{"formula": "monoclinic HfO2", "sg": "P21/c", "case": "Sr on Hf's site next to interstitial Li, charge 0, spin 1/2, about C1 symmetry, nucleus: Sr with 7 O at 2.27 to 2.52 Å, part of the defect, 4.43 Å from the atom with the most spin", "xc": "DFT-HSE06", "remark": "this charge is never the stable one; the isotropic part lacks core polarization", "isotropic HFC of ⁸⁷Sr [MHz]": -9.07, "axial hyperfine constant b(⁸⁷Sr) (with A∥ = a + 2b) [MHz]": -2.88}
{"formula": "monoclinic ZrO2", "case": "F-on-O substitution neighboring a Sr-on-Zr substitution, charge 0, spin 1/2, on the O site with 3 Zr at a mean 2.09 Å, about C1 symmetry, nucleus: Sr with 1 F at 2.30 Å and 6 O at 2.32 to 2.48 Å, part of the defect, 2.38 Å from the atom with the most spin", "xc": "DD-PBE0 on HSE06 geometries", "remark": "this charge is never the stable one; the isotropic part lacks core polarization", "isotropic HFC of ⁸⁷Sr [MHz]": -16.9, "axial hyperfine constant b(⁸⁷Sr) (with A∥ = a + 2b) [MHz]": -5.32}